First-principles data

DFT (PBEsol) gives HgI (Pm-3m, no. 221) (pressure: 0.5 GPa) a mean density of states in a window of roughly ±0.2 eV centred on EF of 0.326 states/eV per atom and a mean magnitude of the group velocity on the Fermi surface of 8.720 10⁵ m/s.

Experimentally, unstrained ZnO (wurtzite, P63mc) has a band gap of 3.2 eV. r²SCAN+D3(BJ) predicts that ZnO (P3m1, no. 156) ((0001) in-plane biaxial strain of +3.6%, no out-of-plane cell relaxation) has a calculated direct band gap of 1.097 eV.

DFT (PBEsol) predicts that Cs3SbBr6 (Fm-3m, no. 225) has an average volume per atom of 45.1 Å³/atom.

N12 predicts that Hf2FeIr3 (Cmmm, no. 65) (+1.5% strain applied along the [001] axis) has a total magnetic moment per atom of 0.29 μB/atom.